Formula, Space group, Functional, Volume [Å³/atom]
BaLi5, P6/mmm, r2SCAN meta-GGA, 29.9